[HISS] NaMg2AlS4 (100) [No. 121], 6.0 Å film: ionization potential = 6.77 eV
[DFT-r2SCAN] In3PAs2 (100) [No. 44], 4.3 Å film: ionization potential = 5.42 eV
[r²SCAN+rVV10] MgTiO3 [P-1], (100) surface, 5.0 Å film: ionization potential = 6.11 eV
[r²SCAN+D3(BJ)] BSe [No. 160], 2D sheet, 4 layers (remark: doubtful): ionization potential = 5.34 eV
[DFT (LDA)] ordered Ca2NCl0.5I0.5 (11-20) [No. 166], 5.5 Å film: ionization potential = 2.77 eV
[DFT (LDA)] Bi2SSeI2 [No. 6], 2D sheet, 2 layers (remark: doubtful): ionization potential = 6.13 eV
[DFT-r2SCAN] Ga3As2Sb (10-10) [No. 157], 6.2 Å film: ionization potential = 5.42 eV
[HSE03] ordered Mg0.4Cd0.6Te (100) [No. 5], 20.4 Å film: ionization potential = 5.64 eV
[r²SCAN+D3(BJ)] AsSeCl [No. 11], 2D sheet, 2 layers: ionization potential = 6.17 eV
[DFT-HSE06] LiZrRhSn (110) [No. 216], 4.5 Å film: ionization potential = 3.18 eV
[DFT-PBEsol] Tl3Cd2I7 (010) [No. 55], 14.7 Å film: ionization potential = 5.77 eV
[HSE12] TlZnCl3 (001) [No. 12], 9.7 Å film: ionization potential = 8.07 eV
[HSE12] AgGaP2Se6 [No. 163], 2D sheet, 2 layers: ionization potential = 6.26 eV
[DFT-HSE06] CaZnPH (11-20) [No. 186], 6.0 Å film: ionization potential = 4.75 eV
[HSEsol] Sn3GeS4Se4 [Pm], sheet, 1 layer: ionization potential = 6.49 eV
[DFT-PBEsol] BeTl2SiTe4, thin (100)-oriented layer, about 8 Å thick (on the ordered crystal's own axes): ionization potential = 5.32 eV
[DFT-HSE06] KClF2 (11-20) [No. 166], 6.5 Å film: ionization potential = 7.27 eV
[HISS] CrSeBr, point defect Sb_Se in a sheet, 1 in 12 (remark: doubtful): ionization potential = 6.69 eV
[DFT-PBEsol] SrS3 (100) [No. 41], 6.7 Å film: ionization potential = 4.73 eV
[WC] Ag2TlAsS4 (010) [No. 23], 10.2 Å film: ionization potential = 5.09 eV
[r²SCAN+D3(BJ)] MgBi2Te4 [No. 166], 2D sheet, 1 layer: ionization potential = 5.38 eV
[HISS+SOC] K6O2Se (11-20) [No. 162], 6.9 Å film: ionization potential = 3.01 eV
[DFT-HSE06] PtTeCl2 [No. 2], 2D sheet, 2 layers: ionization potential = 7.51 eV
[DFT-HSE06] CdSbO2Cl (010) [No. 11], 12.0 Å film: ionization potential = 6.49 eV